{"compound": "Hf3Mo3CN5", "space_group": "P2/m", "method": "DFT (PBE)", "electronic density of states near the Fermi level (within about 0.4 eV) [states/eV per atom]": 0.397}
{"compound": "Co3S4", "space_group": "Fd-3m", "system": "+1.5% biaxial strain in the (001) plane", "method": "DFT (PBE)", "electronic density of states near the Fermi level (within about 0.4 eV) [states/eV per atom]": 0.622}
{"compound": "Mn2FeTe3 (manganese iron telluride)", "space_group": "#167", "method": "r²SCAN+rVV10", "electronic density of states near the Fermi level (within about 0.4 eV) [states/eV per atom]": 0.660, "DOS spin polarization near E_F [%]": -24.60, "largest on-site spin moment [μB]": 3.705}
{"compound": "Ti2Pt2GeSi", "space_group": "Pmn21", "method": "DFT (r2SCAN)", "remark": "doubtful: the average over energy may be far from the value at the Fermi level itself, and can even change the other way", "electronic density of states near the Fermi level (within about 0.4 eV) [states/eV per atom]": 0.386}
{"compound": "Nb3MoS8 (niobium molybdenum sulfide)", "space_group": "#8", "system": "+2.4% biaxial strain in the (100) plane, other dimensions held", "method": "DFT (PBE)", "electronic density of states near the Fermi level (within about 0.4 eV) [states/eV per atom]": 0.530}
{"compound": "Ta5W3C8 (tantalum tungsten carbide)", "space_group": "#166", "method": "DFT (r2SCAN)", "electronic density of states near the Fermi level (within about 0.4 eV) [states/eV per atom]": 0.354}
{"compound": "Pt4Ni4GeSi7", "space_group": "Pm", "method": "DFT (PBE)", "electronic density of states near the Fermi level (within about 0.4 eV) [states/eV per atom]": 0.322}
{"compound": "TiMo2SnS8 (titanium molybdenum tin sulfide)", "space_group": "#12", "method": "GFN1-xTB (tight binding)", "remark": "doubtful: it relaxed to a cell whose proportions differ from the given one's by over 8%", "electronic density of states near the Fermi level (within about 0.4 eV) [states/eV per atom]": 0.667}